Relaxed structures from a DFT study of V on Rh's site at the 1/2⟨110⟩ edge dislocation in Rh (Fm-3m)

They can include metastable forms and reference structures, such as a clean host or a free molecule. Learned potentials proposed many of the starting structures, and made any amorphous part.

The defect in the dipole's cell (Rh743V), relaxed in PBEsol with the first 502 atoms held:
744
Lattice="41.6992 0 0 0.0692 26.1953 2.3156 0 0 9.2623" pbc="T T T"
Rh 16.78 1.034 0.742
Rh 36.153 1.019 0.745
Rh 14 1.176 0.719
Rh 38.925 1.153 0.724
Rh 0.006 1.285 0.7
Rh 11.214 1.309 0.691
Rh 2.791 1.379 0.671
Rh 5.601 1.407 0.656
Rh 8.422 1.389 0.664
Rh 19.832 7.403 0.717
Rh 33.156 7.396 0.716
Rh 17.188 7.516 0.725
Rh 35.806 7.503 0.72
Rh 38.43 7.634 0.739
Rh 25.084 0.738 0.801
Rh 27.861 0.737 0.801
Rh 22.314 0.795 0.788
Rh 30.628 0.792 0.788
Rh 19.55 0.901 0.766
Rh 33.389 0.894 0.767
Rh 14.578 7.658 0.751
Rh 12.017 7.824 0.811
Rh 41.007 7.792 0.788
Rh 1.848 7.905 0.868
Rh 4.384 7.889 0.949
Rh 9.481 7.899 0.9
Rh 6.939 7.875 0.963
Rh 7.033 3.547 1.344
Rh 12.718 3.399 1.441
Rh 1.308 3.503 1.411
Rh 9.903 3.521 1.391
Rh 4.162 3.551 1.354
Rh 23.738 2.932 1.529
Rh 26.478 2.904 1.532
Rh 29.216 2.93 1.529
Rh 20.998 3.008 1.517
Rh 31.953 3.004 1.519
Rh 18.252 3.119 1.499
Rh 34.696 3.109 1.502
Rh 37.447 3.234 1.481
Rh 15.493 3.253 1.474
Rh 40.213 3.371 1.452
Rh 15.987 9.783 1.515
Rh 37.022 9.764 1.509
Rh 13.395 9.936 1.548
Rh 39.62 9.91 1.537
Rh 0.509 10.043 1.577
Rh 3.093 10.103 1.615
Rh 5.663 10.103 1.632
Rh 8.229 10.099 1.623
Rh 10.809 10.058 1.59
Rh 13.569 16.535 1.557
Rh 39.457 16.518 1.558
Rh 0.388 16.619 1.567
Rh 10.941 16.633 1.568
Rh 3.026 16.684 1.574
Rh 5.665 16.708 1.577
Rh 8.304 16.691 1.575
Rh 5.607 5.671 1.94
Rh 2.731 5.662 2.002
Rh 8.459 5.662 1.965
Rh 11.401 5.601 2.108
Rh 16.992 5.339 2.244
Rh 35.967 5.327 2.25
Rh 14.24 5.472 2.208
Rh 38.702 5.452 2.223
Rh 41.498 5.583 2.156
Rh 7.062 25.436 2.25
Rh 22.426 5.138 2.272
Rh 25.132 5.09 2.277
Rh 27.836 5.09 2.277
Rh 30.541 5.136 2.273
Rh 19.714 5.225 2.262
Rh 33.25 5.219 2.264
Rh 38.263 12.043 2.299
Rh 14.754 12.065 2.305
Rh 12.157 12.201 2.336
Rh 40.862 12.181 2.328
Rh 14.976 18.669 2.328
Rh 38.056 18.652 2.33
Rh 1.667 18.846 2.336
Rh 12.33 18.779 2.334
Rh 40.704 18.763 2.335
Rh 4.334 18.893 2.336
Rh 7.002 18.897 2.336
Rh 9.669 18.858 2.336
Rh 18.145 25.012 2.33
Rh 34.92 25 2.33
Rh 37.693 25.135 2.309
Rh 15.367 25.154 2.306
Rh 12.598 25.284 2.283
Rh 40.458 25.262 2.287
Rh 1.52 25.368 2.266
Rh 4.286 25.429 2.251
Rh 9.834 25.385 2.261
Rh 1.765 12.274 2.36
Rh 4.365 12.309 2.383
Rh 6.959 12.308 2.386
Rh 9.555 12.281 2.368
Rh 15.391 1.105 3.046
Rh 37.538 1.086 3.05
Rh 12.607 1.247 3.021
Rh 40.314 1.221 3.028
Rh 1.398 1.339 3
Rh 4.191 1.401 2.976
Rh 7.014 1.404 2.972
Rh 9.82 1.358 2.991
Rh 34.484 7.447 3.033
Rh 18.507 7.456 3.035
Rh 15.878 7.583 3.05
Rh 37.122 7.566 3.042
Rh 26.473 0.73 3.118
Rh 20.932 0.843 3.093
Rh 23.698 0.76 3.112
Rh 29.246 0.758 3.112
Rh 32.009 0.839 3.093
Rh 18.166 0.966 3.069
Rh 34.77 0.955 3.071
Rh 13.291 7.742 3.093
Rh 39.725 7.71 3.074
Rh 0.58 7.864 3.14
Rh 13.514 14.338 3.102
Rh 39.507 14.319 3.099
Rh 0.423 14.427 3.116
Rh 10.9 14.44 3.12
Rh 3.044 14.491 3.131
Rh 5.663 14.512 3.139
Rh 8.281 14.496 3.134
Rh 16.527 20.783 3.133
Rh 36.52 20.767 3.131
Rh 13.798 20.905 3.111
Rh 39.245 20.887 3.111
Rh 0.26 20.987 3.099
Rh 11.084 21.003 3.098
Rh 2.967 21.057 3.092
Rh 5.671 21.086 3.089
Rh 8.376 21.067 3.091
Rh 3.115 7.908 3.229
Rh 10.748 7.88 3.169
Rh 5.66 7.875 3.282
Rh 8.213 7.888 3.255
Rh 2.727 3.541 3.696
Rh 5.598 3.55 3.658
Rh 8.47 3.543 3.677
Rh 11.318 3.47 3.736
Rh 25.108 2.911 3.847
Rh 27.847 2.91 3.847
Rh 22.369 2.965 3.84
Rh 30.584 2.962 3.841
Rh 19.627 3.06 3.824
Rh 33.324 3.054 3.827
Rh 16.875 3.184 3.803
Rh 36.07 3.17 3.808
Rh 14.108 3.325 3.774
Rh 38.828 3.302 3.783
Rh 41.604 3.441 3.75
Rh 17.29 9.713 3.82
Rh 35.717 9.698 3.815
Rh 38.323 9.835 3.837
Rh 14.689 9.859 3.846
Rh 1.567 23.199 3.843
Rh 9.782 23.215 3.841
Rh 4.304 23.256 3.836
Rh 7.043 23.263 3.835
Rh 12.102 10.006 3.884
Rh 40.914 9.983 3.872
Rh 1.802 10.084 3.913
Rh 4.38 10.106 3.942
Rh 6.945 10.101 3.946
Rh 9.517 10.087 3.924
Rh 14.877 16.474 3.865
Rh 38.149 16.457 3.866
Rh 12.256 16.589 3.879
Rh 40.77 16.573 3.879
Rh 1.706 16.656 3.886
Rh 4.346 16.701 3.892
Rh 6.985 16.704 3.892
Rh 9.623 16.667 3.887
Rh 18.038 22.864 3.904
Rh 35.018 22.852 3.903
Rh 15.274 23.003 3.876
Rh 37.778 22.985 3.877
Rh 12.524 23.124 3.856
Rh 40.526 23.104 3.858
Rh 9.921 5.642 4.338
Rh 4.181 5.672 4.271
Rh 7.027 5.668 4.258
Rh 1.252 5.631 4.398
Rh 15.623 5.404 4.545
Rh 12.839 5.542 4.488
Rh 40.089 5.519 4.515
Rh 23.779 5.109 4.591
Rh 26.484 5.084 4.593
Rh 29.188 5.107 4.591
Rh 21.071 5.178 4.583
Rh 31.895 5.173 4.585
Rh 18.355 5.279 4.57
Rh 34.607 5.27 4.573
Rh 37.33 5.388 4.554
Rh 16.052 11.989 4.606
Rh 36.964 11.971 4.602
Rh 13.456 12.138 4.636
Rh 39.562 12.115 4.629
Rh 13.655 18.728 4.648
Rh 39.378 18.711 4.65
Rh 16.755 25.083 4.633
Rh 36.308 25.068 4.635
Rh 13.981 25.221 4.61
Rh 39.076 25.2 4.614
Rh 0.14 25.319 4.592
Rh 11.216 25.34 4.587
Rh 2.901 25.405 4.573
Rh 5.673 25.44 4.565
Rh 8.449 25.417 4.569
Rh 0.464 12.235 4.659
Rh 10.856 12.248 4.668
Rh 3.066 12.298 4.689
Rh 5.662 12.311 4.703
Rh 8.256 12.3 4.695
Rh 0.334 18.808 4.651
Rh 11.001 18.823 4.651
Rh 3 18.874 4.652
Rh 5.669 18.9 4.652
Rh 8.336 18.883 4.652
Rh 19.538 24.941 4.658
Rh 33.53 24.933 4.658
Rh 0.006 1.285 5.331
Rh 11.214 1.309 5.322
Rh 2.791 1.379 5.302
Rh 5.601 1.407 5.287
Rh 8.422 1.389 5.295
Rh 19.832 7.403 5.348
Rh 33.156 7.396 5.347
Rh 25.084 0.738 5.432
Rh 27.861 0.737 5.432
Rh 22.314 0.795 5.419
Rh 30.628 0.792 5.419
Rh 19.55 0.901 5.397
Rh 33.389 0.894 5.398
Rh 16.78 1.034 5.373
Rh 36.153 1.019 5.376
Rh 14 1.176 5.35
Rh 38.925 1.153 5.355
Rh 17.188 7.516 5.356
Rh 35.806 7.503 5.351
Rh 38.43 7.634 5.37
Rh 14.578 7.658 5.382
Rh 12.017 7.824 5.443
Rh 41.007 7.792 5.419
Rh 14.817 14.272 5.407
Rh 38.204 14.253 5.405
Rh 12.208 14.394 5.427
Rh 40.813 14.378 5.423
Rh 1.733 14.465 5.44
Rh 9.59 14.474 5.443
Rh 15.16 20.847 5.436
Rh 37.885 20.829 5.435
Rh 40.603 20.94 5.42
Rh 1.614 21.026 5.41
Rh 9.729 21.04 5.409
Rh 12.44 20.958 5.419
Rh 4.32 21.077 5.406
Rh 7.023 21.083 5.405
Rh 1.848 7.905 5.5
Rh 9.481 7.899 5.531
Rh 4.354 14.506 5.452
Rh 6.972 14.509 5.454
Rh 4.384 7.889 5.58
Rh 6.939 7.875 5.594
Rh 1.308 3.503 6.042
Rh 7.033 3.547 5.975
Rh 9.903 3.521 6.022
Rh 4.162 3.551 5.985
Rh 20.998 3.008 6.148
Rh 18.252 3.119 6.13
Rh 34.696 3.109 6.133
Rh 37.447 3.234 6.112
Rh 15.493 3.252 6.105
Rh 12.718 3.399 6.072
Rh 40.213 3.371 6.083
Rh 15.987 9.783 6.147
Rh 37.022 9.764 6.14
Rh 5.673 23.266 6.15
Rh 23.738 2.932 6.16
Rh 26.478 2.904 6.163
Rh 29.216 2.93 6.161
Rh 31.953 3.004 6.15
Rh 13.395 9.936 6.179
Rh 39.62 9.91 6.169
Rh 0.509 10.043 6.208
Rh 3.093 10.103 6.246
Rh 10.809 10.058 6.221
Rh 13.569 16.535 6.188
Rh 39.457 16.518 6.189
Rh 0.388 16.619 6.198
Rh 10.941 16.633 6.199
Rh 3.026 16.684 6.205
Rh 5.665 16.708 6.208
Rh 8.304 16.691 6.206
Rh 16.654 22.935 6.205
Rh 36.4 22.92 6.205
Rh 39.153 23.047 6.183
Rh 13.897 23.066 6.181
Rh 0.198 23.155 6.166
Rh 2.935 23.233 6.154
Rh 8.413 23.245 6.153
Rh 11.152 23.174 6.163
Rh 5.663 10.103 6.263
Rh 8.229 10.099 6.254
Rh 2.731 5.662 6.633
Rh 5.607 5.671 6.571
Rh 8.459 5.662 6.597
Rh 11.401 5.601 6.739
Rh 14.24 5.472 6.839
Rh 41.498 5.583 6.787
Rh 22.426 5.138 6.903
Rh 25.132 5.09 6.908
Rh 27.836 5.09 6.908
Rh 30.541 5.136 6.904
Rh 19.714 5.225 6.893
Rh 33.25 5.219 6.895
Rh 16.992 5.339 6.875
Rh 35.967 5.327 6.881
Rh 38.702 5.452 6.854
Rh 38.263 12.043 6.93
Rh 14.754 12.065 6.936
Rh 37.693 25.135 6.94
Rh 15.367 25.154 6.937
Rh 12.598 25.284 6.914
Rh 40.458 25.262 6.919
Rh 1.52 25.368 6.897
Rh 4.286 25.429 6.883
Rh 7.062 25.436 6.881
Rh 9.834 25.385 6.892
Rh 12.157 12.201 6.967
Rh 40.862 12.181 6.959
Rh 1.765 12.274 6.991
Rh 4.365 12.309 7.014
Rh 6.959 12.308 7.017
Rh 9.555 12.281 6.999
Rh 14.976 18.669 6.959
Rh 38.056 18.652 6.961
Rh 1.667 18.846 6.967
Rh 12.33 18.779 6.965
Rh 40.704 18.763 6.967
Rh 4.334 18.893 6.967
Rh 7.002 18.897 6.967
Rh 9.669 18.858 6.967
Rh 18.145 25.012 6.961
Rh 34.92 25 6.961
Rh 1.398 1.339 7.631
Rh 4.191 1.401 7.607
Rh 7.014 1.404 7.603
Rh 9.82 1.358 7.622
Rh 26.473 0.73 7.749
Rh 20.932 0.843 7.724
Rh 23.698 0.76 7.743
Rh 29.246 0.758 7.742
Rh 32.009 0.839 7.724
Rh 18.166 0.966 7.7
Rh 34.77 0.955 7.702
Rh 15.391 1.105 7.677
Rh 37.538 1.086 7.681
Rh 12.607 1.247 7.652
Rh 40.314 1.221 7.659
Rh 34.484 7.447 7.663
Rh 18.507 7.456 7.666
Rh 15.878 7.583 7.681
Rh 37.122 7.566 7.673
Rh 13.291 7.742 7.723
Rh 39.725 7.71 7.705
Rh 13.514 14.338 7.733
Rh 39.507 14.319 7.73
Rh 0.423 14.427 7.747
Rh 13.798 20.905 7.742
Rh 39.245 20.887 7.742
Rh 0.26 20.987 7.73
Rh 11.084 21.003 7.729
Rh 2.967 21.057 7.723
Rh 5.671 21.086 7.721
Rh 8.376 21.067 7.722
Rh 0.58 7.864 7.771
Rh 10.748 7.88 7.8
Rh 10.9 14.44 7.751
Rh 3.044 14.491 7.762
Rh 5.663 14.512 7.77
Rh 8.281 14.496 7.765
Rh 16.527 20.783 7.764
Rh 36.52 20.767 7.763
Rh 3.115 7.909 7.86
Rh 5.66 7.875 7.913
Rh 8.213 7.888 7.885
Rh 2.727 3.541 8.327
Rh 5.598 3.55 8.288
Rh 8.47 3.543 8.308
Rh 16.874 3.183 8.434
Rh 36.07 3.17 8.439
Rh 14.108 3.325 8.405
Rh 38.828 3.302 8.414
Rh 41.604 3.441 8.381
Rh 11.318 3.469 8.366
Rh 35.717 9.698 8.446
Rh 25.108 2.911 8.478
Rh 27.847 2.91 8.478
Rh 22.369 2.965 8.471
Rh 30.584 2.962 8.472
Rh 19.627 3.06 8.455
Rh 33.324 3.054 8.457
Rh 17.29 9.713 8.451
Rh 38.323 9.835 8.468
Rh 14.689 9.859 8.477
Rh 12.102 10.006 8.515
Rh 40.914 9.983 8.503
Rh 1.802 10.084 8.544
Rh 14.877 16.474 8.496
Rh 38.149 16.457 8.497
Rh 12.256 16.589 8.51
Rh 40.77 16.573 8.51
Rh 1.706 16.656 8.517
Rh 4.346 16.701 8.523
Rh 6.985 16.704 8.523
Rh 9.623 16.667 8.518
Rh 18.038 22.864 8.535
Rh 35.018 22.852 8.534
Rh 15.274 23.003 8.507
Rh 37.778 22.985 8.508
Rh 12.524 23.124 8.487
Rh 40.526 23.104 8.489
Rh 1.567 23.199 8.474
Rh 9.782 23.215 8.472
Rh 4.304 23.256 8.467
Rh 7.043 23.263 8.466
Rh 4.38 10.106 8.573
Rh 6.945 10.101 8.577
Rh 9.517 10.087 8.555
Rh 4.181 5.672 8.902
Rh 7.027 5.668 8.889
Rh 1.251 5.631 9.029
Rh 9.921 5.642 8.969
Rh 12.839 5.542 9.119
Rh 40.089 5.519 9.145
Rh 23.779 5.109 9.221
Rh 26.484 5.084 9.224
Rh 29.188 5.107 9.222
Rh 21.071 5.178 9.214
Rh 31.895 5.173 9.216
Rh 18.355 5.279 9.201
Rh 34.607 5.27 9.204
Rh 15.623 5.404 9.176
Rh 37.33 5.388 9.185
Rh 16.052 11.989 9.237
Rh 36.964 11.971 9.233
Rh 13.981 25.221 9.241
Rh 39.076 25.2 9.245
Rh 0.14 25.319 9.223
Rh 11.216 25.34 9.218
Rh 2.901 25.405 9.204
Rh 5.673 25.44 9.196
Rh 8.449 25.417 9.2
Rh 13.456 12.138 9.266
Rh 39.562 12.115 9.259
Rh 0.464 12.235 9.29
Rh 10.856 12.248 9.299
Rh 3.066 12.298 9.32
Rh 5.662 12.311 9.334
Rh 8.256 12.3 9.326
Rh 13.655 18.728 9.279
Rh 39.378 18.711 9.28
Rh 0.334 18.808 9.282
Rh 11.001 18.823 9.282
Rh 3 18.874 9.282
Rh 5.669 18.9 9.283
Rh 8.336 18.883 9.282
Rh 19.538 24.941 9.289
Rh 33.53 24.933 9.288
Rh 16.755 25.083 9.264
Rh 36.308 25.068 9.266
Rh 14.817 14.272 10.038
Rh 38.204 14.253 10.035
Rh 1.614 21.026 10.041
Rh 9.729 21.04 10.04
Rh 12.44 20.958 10.05
Rh 4.32 21.078 10.036
Rh 7.023 21.083 10.036
Rh 12.208 14.394 10.057
Rh 40.813 14.378 10.054
Rh 1.733 14.465 10.071
Rh 4.354 14.506 10.083
Rh 6.972 14.509 10.085
Rh 9.59 14.474 10.074
Rh 15.16 20.847 10.066
Rh 37.885 20.829 10.066
Rh 40.603 20.94 10.051
Rh 16.654 22.935 10.836
Rh 36.4 22.92 10.836
Rh 39.153 23.047 10.813
Rh 13.897 23.066 10.812
Rh 0.198 23.155 10.796
Rh 2.935 23.233 10.785
Rh 8.413 23.245 10.784
Rh 11.152 23.174 10.794
Rh 5.673 23.266 10.781
Rh 22.492 7.32 0.716
Rh 25.158 7.277 0.714
Rh 27.825 7.276 0.714
Rh 30.493 7.317 0.716
Rh 23.978 16.071 1.428
Rh 29.042 16.064 1.429
Rh 21.224 9.548 1.485
Rh 23.861 9.484 1.478
Rh 26.498 9.47 1.475
Rh 29.137 9.481 1.478
Rh 31.776 9.542 1.484
Rh 18.597 9.649 1.496
Rh 34.407 9.638 1.492
Rh 21.356 16.124 1.467
Rh 31.667 16.116 1.47
Rh 34.245 16.242 1.508
Rh 18.779 16.252 1.507
Rh 16.186 16.405 1.538
Rh 36.84 16.389 1.539
Rh 25.236 18.261 2.091
Rh 27.789 18.253 2.093
Rh 22.578 11.706 2.24
Rh 25.197 11.672 2.229
Rh 27.81 11.67 2.229
Rh 30.43 11.701 2.24
Rh 22.696 18.271 2.163
Rh 30.328 18.26 2.172
Rh 20.159 18.367 2.25
Rh 19.959 11.79 2.257
Rh 33.052 11.78 2.256
Rh 17.351 11.916 2.278
Rh 35.663 11.901 2.275
Rh 32.866 18.36 2.256
Rh 17.592 18.532 2.305
Rh 35.437 18.519 2.308
Rh 23.722 24.785 2.385
Rh 26.539 24.763 2.396
Rh 29.352 24.782 2.383
Rh 20.931 24.876 2.356
Rh 32.139 24.871 2.355
Rh 23.824 7.292 3.031
Rh 26.491 7.27 3.029
Rh 29.16 7.291 3.031
Rh 21.16 7.357 3.032
Rh 31.826 7.353 3.031
Rh 21.315 13.936 3.015
Rh 23.916 13.877 2.988
Rh 26.507 13.886 2.962
Rh 29.1 13.871 2.988
Rh 31.702 13.928 3.016
Rh 18.714 14.05 3.05
Rh 34.305 14.038 3.049
Rh 16.117 14.2 3.079
Rh 36.904 14.183 3.077
Rh 19.302 20.646 3.183
Rh 33.753 20.636 3.176
Rh 22.203 20.537 3.323
Rh 30.871 20.53 3.306
Rh 25.116 20.5 3.423
Rh 27.948 20.496 3.419
Rh 25.24 16.076 3.708
Rh 27.78 16.071 3.709
Rh 22.542 9.511 3.796
Rh 25.179 9.468 3.79
Rh 27.818 9.466 3.79
Rh 30.457 9.507 3.795
Rh 19.909 9.594 3.805
Rh 33.093 9.586 3.803
Rh 22.659 16.09 3.76
Rh 30.363 16.081 3.763
Rh 20.069 16.18 3.804
Rh 32.954 16.172 3.806
Rh 17.48 16.331 3.841
Rh 35.545 16.318 3.842
Rh 20.825 22.717 3.941
Rh 32.238 22.713 3.938
Rh 23.668 22.628 3.999
Rh 26.537 22.626 4.029
Rh 29.404 22.623 3.994
Rh 23.962 18.279 4.438
Rh 26.513 18.297 4.404
Rh 29.062 18.267 4.445
Rh 23.888 11.682 4.549
Rh 29.119 11.679 4.549
Rh 21.429 18.3 4.523
Rh 31.595 18.292 4.53
Rh 26.503 11.648 4.552
Rh 21.267 11.742 4.564
Rh 31.743 11.734 4.563
Rh 18.654 11.848 4.583
Rh 34.359 11.837 4.581
Rh 34.145 18.442 4.602
Rh 18.882 18.45 4.597
Rh 16.289 18.605 4.635
Rh 36.742 18.589 4.638
Rh 22.325 24.823 4.687
Rh 25.126 24.768 4.708
Rh 27.951 24.766 4.707
Rh 30.747 24.82 4.685
Rh 22.491 7.321 5.346
Rh 25.157 7.275 5.346
Rh 27.826 7.274 5.346
Rh 30.494 7.317 5.346
Rh 22.615 13.899 5.315
Rh 25.213 13.871 5.293
Rh 27.802 13.868 5.294
Rh 30.401 13.892 5.317
Rh 20.013 13.984 5.349
Rh 33.005 13.975 5.35
Rh 17.416 14.124 5.381
Rh 35.604 14.11 5.379
Rh 32.337 20.573 5.541
Rh 17.906 20.716 5.468
Rh 35.146 20.703 5.464
Rh 20.728 20.582 5.554
Rh 23.671 20.512 5.704
Rh 26.532 20.497 5.746
Rh 29.399 20.506 5.694
Rh 21.224 9.548 6.115
Rh 23.86 9.485 6.108
Rh 26.498 9.464 6.105
Rh 29.138 9.482 6.108
Rh 31.776 9.542 6.114
Rh 18.597 9.65 6.127
Rh 34.407 9.639 6.123
Rh 21.36 16.125 6.098
Rh 23.934 16.075 6.062
Rh 26.51 16.071 6.05
Rh 29.087 16.068 6.064
Rh 31.663 16.116 6.101
Rh 34.25 16.243 6.14
Rh 18.774 16.254 6.138
Rh 16.18 16.406 6.17
Rh 36.845 16.39 6.171
Rh 19.427 22.79 6.236
Rh 33.633 22.782 6.234
Rh 25.101 22.621 6.338
Rh 27.973 22.617 6.335
Rh 22.234 22.66 6.284
Rh 30.833 22.656 6.278
Rh 25.237 18.287 6.728
Rh 27.789 18.28 6.732
Rh 22.695 18.272 6.795
Rh 30.328 18.261 6.803
Rh 22.576 11.705 6.871
Rh 25.194 11.667 6.864
Rh 27.813 11.665 6.864
Rh 30.433 11.7 6.871
Rh 19.959 11.79 6.889
Rh 33.052 11.78 6.888
Rh 17.351 11.916 6.909
Rh 35.663 11.901 6.906
Rh 20.158 18.366 6.881
Rh 32.867 18.36 6.887
Rh 17.592 18.532 6.936
Rh 35.438 18.519 6.939
Rh 23.722 24.787 7.016
Rh 26.539 24.762 7.027
Rh 29.352 24.784 7.014
Rh 20.931 24.876 6.987
Rh 32.139 24.871 6.986
Rh 21.315 13.934 7.649
Rh 23.915 13.875 7.621
Rh 26.507 13.864 7.607
Rh 29.1 13.87 7.622
Rh 23.824 7.292 7.662
Rh 26.492 7.272 7.659
Rh 29.16 7.291 7.662
Rh 21.162 7.36 7.663
Rh 31.825 7.355 7.663
Rh 31.702 13.926 7.65
Rh 18.714 14.05 7.681
Rh 34.305 14.039 7.68
Rh 16.117 14.2 7.71
Rh 36.904 14.183 7.708
Rh 19.302 20.646 7.814
Rh 33.753 20.635 7.807
Rh 30.872 20.53 7.937
Rh 22.202 20.537 7.955
Rh 27.96 20.497 8.047
Rh 25.105 20.501 8.051
Rh 22.542 9.512 8.427
Rh 25.18 9.468 8.422
Rh 27.817 9.466 8.422
Rh 30.457 9.508 8.427
Rh 19.908 9.594 8.436
Rh 33.094 9.586 8.434
Rh 22.658 16.088 8.396
Rh 25.238 16.063 8.396
Rh 27.782 16.059 8.397
Rh 30.364 16.08 8.398
Rh 20.069 16.18 8.432
Rh 32.954 16.172 8.434
Rh 17.48 16.331 8.471
Rh 35.545 16.318 8.472
Rh 23.663 22.633 8.63
Rh 29.41 22.627 8.625
Rh 20.825 22.718 8.572
Rh 32.239 22.713 8.569
Rh 26.537 22.616 8.659
Rh 26.513 18.258 9.05
Rh 23.965 18.281 9.069
Rh 29.059 18.269 9.076
Rh 21.266 11.741 9.195
Rh 23.881 11.669 9.179
Rh 26.503 11.667 9.177
Rh 29.126 11.665 9.179
Rh 31.744 11.733 9.195
Rh 18.653 11.848 9.214
Rh 34.359 11.836 9.212
Rh 21.429 18.297 9.158
Rh 31.595 18.29 9.166
Rh 34.145 18.442 9.233
Rh 18.882 18.45 9.228
Rh 16.289 18.605 9.266
Rh 36.742 18.589 9.269
Rh 22.325 24.823 9.319
Rh 25.128 24.768 9.34
Rh 27.95 24.766 9.339
Rh 30.747 24.82 9.318
Rh 22.617 13.897 9.947
Rh 25.222 13.888 9.935
Rh 27.792 13.885 9.935
Rh 30.399 13.89 9.948
Rh 20.013 13.983 9.98
Rh 33.004 13.973 9.98
Rh 17.416 14.124 10.012
Rh 35.604 14.11 10.011
Rh 17.906 20.716 10.099
Rh 35.145 20.702 10.095
Rh 20.728 20.582 10.186
Rh 32.336 20.573 10.172
Rh 23.672 20.509 10.34
Rh 29.398 20.502 10.329
Rh 26.532 20.483 10.371
V 26.511 16.104 10.68
Rh 22.237 22.657 10.915
Rh 30.831 22.653 10.91
Rh 19.427 22.79 10.867
Rh 33.632 22.782 10.865
Rh 25.105 22.618 10.967
Rh 27.968 22.614 10.964
